Calculated properties

[PBEsol+D3(BJ)] InGaTe2, sheet: theoretical energy gap = 1.46 eV
[PBE+D3(BJ)] trigonal Cu2AlInO4 in P3m1, #156, periodic 1/1 multilayer: N(E) within ~0.4 eV of E_F = 0.505 states/eV per atom, spin polarization ratio near the Fermi energy = -11.63 %, largest local magnetic moment (spin contribution) = 0.389 μB